According to r²SCAN+rVV10, the (20-1) surface plane of CsAg3Se2 in C2/m, No. 12 (Ag-terminated, with AgSe beneath) has a surface energy of 0.48 J/m^2.
According to r2SCAN, the (110) surface plane of Ba2Cu3P4 in Ibam, No. 72 (P-terminated, with Ba beneath) has a surface energy of 0.62 J/m^2.
At the r2SCAN level, the (001) surface plane of Cs2RbFe(CN)6 in P21/c, No. 14 (terminated by N (out of CsN), with Cs (out of CsN) and C beneath) shows a surface energy of 0.19 J/m^2.
At the r2SCAN level, the (110) surface plane of Y12Ni6Pb in Im-3, No. 204 (terminated by half a layer of Pb, with YNi beneath) shows a surface energy of 1.14 J/m^2.
At the r2SCAN level, the (10-10) surface plane of Ti10Si7 in P-31m, No. 162 (terminated by 2 Si, with 2 Ti beneath) shows a surface energy of 2.16 J/m^2.
According to r2SCAN, the (010) surface of Bi2Ti2O7 in C2/m (ending in Bi over 2 O) has a surface energy of 0.43 J/m^2.
At the r²SCAN+rVV10 level, the (131) surface plane of BaPdSb2 in Cmcm, No. 63 (Pd-terminated, with Sb beneath) shows a surface energy of 0.69 J/m^2.
At the r²SCAN+U level, the (10-14) surface plane of NiGeO3 in R-3, No. 148 (O-terminated, with 2 O beneath) shows a surface energy of 1.34 J/m^2.
At the r²SCAN+rVV10 level, the (100) surface plane of K2PtBr4 in P4/mmm, No. 123 (terminated by half a layer of K, with 2 Br beneath) shows a surface energy of 0.24 J/m^2.
At the r2SCAN level, the (110) surface of Ca3AuN in Pm-3m (ending in half a plane of Ca over CaAuN) shows a surface energy of 0.80 J/m^2.
According to r2SCAN, the (110) surface of In2S3 in I41/amd (ending in half a plane of In3S6 over In) has a surface energy of 0.38 J/m^2.
At the r²SCAN+rVV10 level, the (011) surface of Bi2ZnF12 in P-1 (ending in F over F and F) shows a surface energy of 0.36 J/m^2.
According to r²SCAN+rVV10, the (001) surface plane of Bi2InS4Cl in C2/m, No. 12 (terminated by half a layer of Cl, with S beneath) has a surface energy of 0.40 J/m^2.
According to r2SCAN, the (100) surface plane of NaMg(SO4)F in C2/c, No. 15 (O-terminated, with O and NaMgSF beneath) has a surface energy of 0.37 J/m^2.
According to r2SCAN, the (01-15) surface plane of Sc4S in R-3m, No. 166 (Sc-terminated, with Sc2S beneath) has a surface energy of 0.95 J/m^2.
At the r2SCAN level, the (10-10) surface of LaScPt2Si2 in P-3m1 (ending in half a plane of LaSc over PtSi) shows a surface energy of 1.89 J/m^2.
According to r²SCAN+U, the (103) surface plane of Mg2NiO3 in Immm, No. 71 (Mg2NiO3-terminated, with Mg2NiO3 beneath) has a surface energy of 1.11 J/m^2.
According to r2SCAN, the (10-14) surface of Sr2RhRuO6 in R-3 (ending in half a plane of O over half a plane of O and Sr2RhRuO2) has a surface energy of 1.47 J/m^2.
At the r²SCAN+rVV10 level, the (012) surface plane of Cs2AgCl3 in Pnma, No. 62 (Cs-terminated, with AgCl2, Cs and Cl beneath) shows a surface energy of 0.30 J/m^2.
According to r2SCAN, the (10-10) surface plane of NdCuIn in P-62m, No. 189 (Nd-terminated, with Cu beneath) has a surface energy of 1.25 J/m^2.
At the r2SCAN level, the (110) surface plane of Hf3TaN in Pm-3m, No. 221 (terminated by half a layer of Hf, with HfTaN beneath) shows a surface energy of 2.61 J/m^2.
According to r²SCAN+rVV10, the (11-1) surface plane of CsHg5Cl11 in C2/m, No. 12 (terminated by half a layer of CsCl2, with Cl beneath) has a surface energy of 0.20 J/m^2.
According to r²SCAN+U, the (0001) surface plane of InAlW2O8 in P-3m1, No. 164 (terminated by half a layer of In, with O beneath) has a surface energy of 0.18 J/m^2.
According to r²SCAN+U, the (010) surface of NaMnF4 in P21/c (ending in F over F) has a surface energy of 0.58 J/m^2.